{"formula": "decomposition of surface-bound SiCl3N(CH3)2 to SiCl2N(CH3)2* and Cl* on Ru/Si-terminated CsCl-type RuSi (110)", "xc": "harmonic transition-state theory on rev-vdW-DF2", "remark": "this method missed its lab check on barriers", "base-10 logarithm of the forward reaction rate constant in s⁻¹ at 200 °C": 3.6, "base-10 logarithm of the forward reaction rate constant in s⁻¹ at 300 °C": 5.1, "base-10 logarithm of the forward reaction rate constant in s⁻¹ at 400 °C": 6.1, "300 °C reverse rate constant per site at unit coverages, log10(k/s⁻¹)": -1.6, "common logarithm of the reaction probability per molecule striking the surface from the gas at 300 °C": -6.3}
{"formula": "the gas-phase reaction AlH2(vinyl) → AlH2 + vinyl", "xc": "a collision-limit estimate on CCSD(T)//PBE0-D3(BJ)", "remark": "not checked against measurements", "upper bound on log10(k∞/s⁻¹) at 200 °C": -23.7, "upper bound on log10(k∞/s⁻¹) at 300 °C": -16.4, "upper bound on log10(k∞/s⁻¹) at 400 °C": -11.3}
{"formula": "PtSi(011) surface reaction cyclo[C(CH3)(SiCl)CHCHCHCH]* → cyclo[C(CH3)(Si)CHCHCHCH]* + Cl* (silicon termination, unit cell with b < a < c)", "xc": "RPBE//rev-vdW-DF2", "remark": "not checked against measurements; the surface itself rearranges", "ΔE_rxn (species adsorbed separately) [eV]": -0.48}
{"formula": "gas-phase reaction CoBr2 + H2 → CoHBr + HBr", "xc": "PBE0-D3(BJ)", "imaginary frequency of the transition state (absolute value) [cm⁻¹]": 362, "TS H-H distance (bond cleaved) [angstrom]": 1.849, "transition-state Co-Br bond length (bond being broken) [angstrom]": 2.678, "d(Br-H) of the forming bond in the transition state [angstrom]": 1.455, "d(Co-H) of the forming bond in the transition state [angstrom]": 1.590}
{"formula": "elementary step CH2CC* → CH2* + C2* on Si-terminated RhSi(011) in the MnP structure (b < a < c setting)", "xc": "harmonic transition-state theory on optB88-vdW//rev-vdW-DF2", "remark": "the same calculation in rev-vdW-DF2 missed its lab check on barriers", "base-10 logarithm of the forward reaction rate constant in s⁻¹ at 200 °C": 1.3, "base-10 logarithm of the forward reaction rate constant in s⁻¹ at 300 °C": 3.4, "base-10 logarithm of the forward reaction rate constant in s⁻¹ at 400 °C": 4.9, "300 °C reverse rate constant per site at unit coverages, log10(k/s⁻¹)": 8.1}
{"formula": "gas-phase ion-pair formation e⁻ + Hf(NMe2)2(OEt) → Hf(NMe2)2⁺ + OEt⁻ + e⁻", "xc": "ωB97M-V//ωB97X-D3(BJ)", "remark": "not checked against measurements", "thermodynamic threshold energy at 0 K [eV]": 9.14}
{"formula": "c-Si", "case": "aluminum in an interstitial position, net spin 1 μB at charge +2 and 0 μB at charge +1", "xc": "r²SCAN", "remark": "one charge would lose its carrier to a band", "mass-weighted displacement ΔQ between charge states +2 and +1 [amu^½ Å]": 0.27, "maximum ionic displacement between the +2 and +1 charge states [angstrom]": 0.01}
{"formula": "corundum (Al2O3)", "case": "carbon-for-aluminum substitution, charge +3, C1 but nearly C3 symmetry", "xc": "RPBE at r2SCAN's lattice", "average C–O bond length over 3 bonds to the defect C [angstrom]": 1.305}
{"formula": "gaseous VS⁻", "case": "triplet, anion of: vanadium monosulfide", "xc": "ωB97X-D3(BJ)", "remark": "a ground state's spin is unsure", "net atomic charge of vanadium in the Hirshfeld scheme [e]": -0.37, "net atomic charge of sulfur in the Hirshfeld scheme [e]": -0.63, "spin population (Hirshfeld) of the vanadium atom": 2.16, "spin population (Hirshfeld) of the sulfur atom": -0.16}
{"formula": "intermediate in the aqueous oxidation of the Si-Ge bond of SiH(GeH3)(OH)-GeH3 (a cluster model of SiGe) by HO2⁻", "case": "3 further explicit waters, etchant at 1 mol/L, multistep oxidation; at this point: adduct", "xc": "ωB97M-V/SMD//B3LYP-D4", "Si(central)–Ge(leaving) Wiberg index": 0.69, "IAO-derived charge of the silicon center [e]": 1.00, "leaving Ge atom charge (IAO) [e]": -0.02}
{"formula": "the reaction C2H6* → C2H5* + H* on Ir(211)", "xc": "harmonic transition-state theory on RPBE//rev-vdW-DF2", "remark": "the reactant is unbound in this method, so this means little", "base-10 logarithm of the forward reaction rate constant in s⁻¹ at 200 °C": 9.7, "base-10 logarithm of the forward reaction rate constant in s⁻¹ at 300 °C": 10.1, "base-10 logarithm of the forward reaction rate constant in s⁻¹ at 400 °C": 10.5}
{"formula": "3C-SiC", "sg": "F-43m", "case": "Pt on Si's site, with the pure elements as reservoirs", "xc": "r2SCAN with HSE06 band edges", "remark": "not checked against measurements", "defect formation enthalpy with the Fermi energy at midgap [eV]": 4.96, "energetically most favorable charge state, Fermi level halfway between VBM and CBM [e]": 1}
{"formula": "intact Al–O bond near the amorphous HfO2/amorphous Al2O3 interface", "case": "0.3 Å into the amorphous Al2O3 from interface 2, total charge 0, reaction: Al-O + H2O → Al-OH + H-O", "xc": "r2SCAN+rVV10 + transition-state theory with a kT/h prefactor", "remark": "one path at one site in one model; not checked against measurements", "log10 of the forward rate constant (s⁻¹) from the ZPE-corrected barrier at 125 °C": 3.3, "log10 of the forward rate constant (s⁻¹) from the ZPE-corrected barrier at 400 °C": 7.5}
{"formula": "the reaction CH2CC* → CHCC* + H* on Si-terminated NiSi2(111)", "xc": "r2SCAN+rVV10//rev-vdW-DF2", "remark": "not checked against measurements", "ΔE_rxn (species adsorbed separately) [eV]": 0.51}
{"formula": "InGaZnO4 (amorphous)", "case": "O atom (of those within 4 Å) whose 1s level changes most at an O vacancy (charge 0)", "xc": "LAK on r2SCAN geometries", "remark": "such values missed their lab check; a learned potential made the glass; some sites may ionize in a larger cell; some sites include a lasting rearrangement of the glass", "size of the quadrupole coupling C_Q of ¹⁷O (mean over the 5 sites where it's bonded to 1 In, 1 Ga and 2 Zn) [MHz]": 2.33, "mean magnitude of the ¹⁷O quadrupolar coupling constant C_Q over the 4 sites coordinated by 1 In and 3 Zn [MHz]": 2.38}
{"formula": "bare TiN(100) slab", "case": "reaction [C6H13S]* + MoO2Cl2 → Cl* + [C6H13S]MoO2Cl at a full inhibitor layer of hexanethiol (bound by HexSH → C6H13S* + ½ H2; 5.6 per nm²), less one molecule per cell,, 1.78 nm² cell", "xc": "optB88-vdW//r2SCAN+rVV10", "remark": "not checked against measurements; its electronic state is in doubt", "reaction energy from the separated reactants to the adsorbed products [eV]": -0.90}
{"formula": "unsupported 6-cation-layer slab model of the rutile (P42/mnm) GeO2 (101) surface", "case": "2×1 cell, with 5 H2O taken up on each face per 46 Å² cell", "xc": "one-shot HSE06 on r2SCAN+rVV10 orbitals and geometries", "remark": "this method missed its lab check; some molecules are loosely bound and turn easily; sensitive to the arrangement of H; the k-mesh can miss a band edge", "ionisation energy from the bulk band edge (mean of both faces) [eV]": 7.84}
{"formula": "w-AlN:In with In at 16.7% of cation sites", "case": "(0001) film at +3% biaxial strain, one quasi-random Al40In8N48 cell", "xc": "LDA", "remark": "the same calculation in r2SCAN+rVV10 missed its lab check", "kt² [%]": 13.8}
{"formula": "isolated Ca⁰–Ru⁰ atom pair", "case": "lowest electronic state found, spin-unrestricted", "xc": "scalar-relativistic r2SCAN", "2M_S at R = 2 Å": 2}
{"formula": "a-Si2N2O (NH2: 1.7 nm⁻², OH: 3.4 nm⁻², NH: 3.4 nm⁻²)", "case": "reaction PH2(tBu) → C4H10P* + H* (by P-H scission, with the H going to the surface's N or O, opening one of the surface's Si-N bonds; PH2(tBu) = (tert-butyl)phosphine), 1.18 nm² cell, gas at 10 Pa", "xc": "transition-state theory on optB88-vdW//r2SCAN+rVV10", "remark": "r2SCAN+rVV10 missed its lab check on sticking probabilities; its edge-sharing tetrahedra may be unusually reactive; one patch of a glass that a learned potential made; the product can fall back, so it assumes a further step that takes 1 s; the slab has a lower form", "log10 of the net rate per site in s⁻¹ at 150 °C, for this reaction in the absence of competing ones": -15.7, "log10 of the net rate per site in s⁻¹ at 250 °C, for this reaction in the absence of competing ones": -12.8, "log10 of the net rate per site in s⁻¹ at 350 °C, for this reaction in the absence of competing ones": -11.0, "log10 of the net rate per site in s⁻¹ at 450 °C, for this reaction in the absence of competing ones": -11.0}
{"formula": "O vacancy with one H inside, in amorphous InZnO (cation ratio In:Zn = 5:1)", "xc": "r²SCAN", "remark": "a learned potential made the glass; not checked against measurements; the RPA puts such levels lower in energy; leaves out sites that trap nothing; some of its traps are shallow in r2SCAN, and may ionise in a larger cell", "site-to-site variation (standard deviation) of the +1/-1 defect level [eV]": 0.30, "standard deviation of the (+1/-1) charge transition level over sites, after any downhill hop in each charge state [eV]": 0.24}
{"formula": "a-In–Ga–Zn–O with cation ratio In:Ga:Zn = 2:1:1", "case": "Ga atom (neighbours O at 1.88, 1.89, 1.99 and 2.23 Å; H at 1.64 Å; nearest metal Zn at 2.93 Å; 1.64 Å from the defect) at an O vacancy holding one H (charge -1; as H on metal; the missing O was bonded to 1 In, 1 Ga and 1 Zn; nearest metals In at 2.2 Å, In at 2.6 Å, Ga at 3.3 Å, Zn at 3.6 Å and Ga at 3.8 Å)", "xc": "r2SCAN ΔSCF", "remark": "not checked against measurements; a learned potential made the glass; it may ionize in a larger cell; metals trap two of the electrons, and in HSE06 such forms are almost never as stable as charge +1; includes a lasting rearrangement of the glass; without the cell's charged background, about 0.2 eV higher per unit of positive charge", "Ga 2p chemical shift in binding energy, referenced to the average of all Ga sites in the defect-free film [eV]": -0.45}
{"formula": "HfZrO4", "sg": "Pc, No. 7", "case": "pair made of hydrogen in an interstitial position and an aluminum-for-hafnium substitution, polar orthorhombic phase, Hf and Zr in alternate (001) planes, charge 0, C1 symmetry, local vibrational mode: the 2nd highest of 2, a bend or wag of H across its bond to O", "xc": "RPBE at r2SCAN's lattice", "harmonic wavenumber ν̃ [cm⁻¹]": 1098}
{"formula": "process WOBr4(g) + e⁻ → WOBr3(g) + Br⁺(g) + 2e⁻", "xc": "ωB97M-V//ωB97X-D3(BJ)", "remark": "not checked against measurements", "thermodynamic threshold energy at 0 K [eV]": 13.57}